[HSE06 + transition-state theory with a kT/h prefactor] regular O site near the HfO2/Si(001) interface, 0.0 Å into the Si from interface 1, the upper (001) face of Si against HfO2, total charge +1, reaction: H in a bond of the channel → H on the interface's O (remark: one path at one site in one model; an end point may not be fully relaxed; the products have a lower arrangement; not checked against measurements): log10 of the ZPE-corrected reverse rate constant in s⁻¹ at 125 °C = 5.0, log10 of the ZPE-corrected reverse rate constant in s⁻¹ at 400 °C = 8.5
[r2SCAN with semicore states] amorphous mixed oxide of indium, gallium and zinc in the atomic proportions 1:1:2, Ga atom (bonded to 4 O at 1.81 to 1.88 Å), defect-free quenched configuration #7 (remark: such values missed their lab check; a learned potential made the glass): ⁷¹Ga QCC (C_Q) = -8.5 MHz